## Ag<sub>2</sub>Pd<sub>7</sub> (space group P-31m, no. 162)
SevenNet-l3i5 (machine-learned potential) results
remark: without LO-TO splitting
highest optical phonon frequency at Γ: 181 cm^-1

## Bi<sub>2</sub>AcLi<sub>2</sub>Rb (space group P-3m1, no. 164)
PBEsol results
remark: without LO-TO splitting
highest optical phonon frequency at Γ: 329 cm^-1

## Cu<sub>4</sub>Pd<sub>5</sub>W (space group P4/mmm, no. 123)
PET-MAD-S 1.6 (machine-learned potential) results
remark: without LO-TO splitting
highest optical phonon frequency at Γ: 232 cm^-1

## Al<sub>3</sub>Sc<sub>5</sub> (space group I4/mmm, no. 139)
PBEsol results
remark: without LO-TO splitting
highest optical phonon frequency at Γ: 294 cm^-1